GGA-PBEsol gives RuIr2Co2 intermetallic (space group P-3m1, No. 164) a unit-cell parameter a of 2.647 angstrom, a lattice constant c of 10.43 angstrom, a density ρ of 15.82 g/cc, a nearest-neighbor distance averaged over all atoms of 2.528 angstrom and a separation of the closest pair of atoms of 2.405 angstrom. HSE predicts that yttrium nickel arsenide (YNiAs) (space group Cmcm, No. 63) has a computed electronic band gap of 0.0 eV.